First-principles data

Within vdW-DF-cx, CsCl-type PtAl (110) (8.6-Å-thick slab) (remark: doubtful: it includes the strain energy of another functional's geometry) is found to have a surface energy of 1.33 J m⁻².

Within r²SCAN+SOC, V$_{3}$W (110) [Fm$\bar{3}$m] (10.6-Å-thick slab) (remark: doubtful: it includes the strain energy of another functional's geometry) is found to have a surface energy of 2.85 J m⁻².